First-principles data

## CaZr2Ru2 (space group I4/mmm)
r2SCAN-L results
energy of formation: -0.25 eV/atom

## Cu2InGaS4 (space group I-42m)
PBEsol+D3(BJ) results
remark: doubtful: it includes the strain energy of another functional's geometry
energy of formation: -0.61 eV/atom